Simulation summary

When gaseous Ru(CO)4(PF3) (name: tetracarbonyl(trifluorophosphine)ruthenium) is calculated with binary-encounter-Bethe (BEB) theory on Hartree-Fock orbitals with an ωB97M-V threshold (remark: not checked against measurements; Hartree-Fock's electronic state may differ from DFT's), the electron-impact total ionization cross section (TICS) at 10 eV is 0.239 Å², the electron-impact total ionization cross section (TICS) at 12 eV is 0.735 Å², the electron-impact total ionization cross section (TICS) at 15 eV is 1.69 Å², the electron-impact total ionization cross section (TICS) at 20 eV is 3.80 Å², the electron-impact total ionization cross section (TICS) at 30 eV is 9.66 Å² and the electron-impact total ionization cross section (TICS) at 50 eV is 15.9 Å².
We ran rev-vdW-DF2//r2SCAN+rVV10 on CO adsorbed on amorphous HfO2 with 6.7 F per nm² (coverage 0.84 × 10¹⁴ cm⁻², molecular state) (remark: not checked against measurements; one small patch, and a learned potential made the glass; the surface is metastable, as it has a lower form) and found that its adsorption energy (negative if bound) is -0.54 eV.
We ran harmonic transition-state theory on rev-vdW-DF2 on the reaction CHNH* → CH* + NH* on Pt(111) (remark: this method missed its lab check on barriers) and found that its log10 of the rate constant of the forward reaction in s⁻¹ at 200 °C is -4.9, its log10 of the rate constant of the forward reaction in s⁻¹ at 300 °C is -1.8, its log10 of the rate constant of the forward reaction in s⁻¹ at 400 °C is 0.4 and its log10 of the reverse rate coefficient in s⁻¹ per surface site at 300 °C, for unit coverages of the reacting species is -4.6.
We ran r²SCAN on monoclinic (P21/c) ZrO2 where Gd and Sc occupy 3.12% and 3.12% of the cation sites and compensating vacancies occupy 1.56% of the O sites (fully relaxed Zr30GdScO63 supercell, one special quasi-random structure) and found that its mean static dielectric constant at fixed strain is 19.9, its lowest principal low-frequency permittivity at constant strain, electronic plus ionic is 16.7, its intermediate principal static dielectric constant at constant strain is 20.9 and its largest principal static dielectric constant at fixed strain is 22.3.